* TiTaN (P4/nmm): HSE06, intrinsic part, bands filled at 300 K spin Hall conductivity in HSE06 -888 ħ/e S/cm, spin Hall conductivity in HSE06 with the spin along its own flow 301 ħ/e S/cm
* PaPt3 (P63/mmc): HSE06, intrinsic part, bands filled at 300 K spin Hall conductivity in HSE06 257 ħ/e S/cm, spin Hall conductivity in HSE06 with the spin along its own flow 48 ħ/e S/cm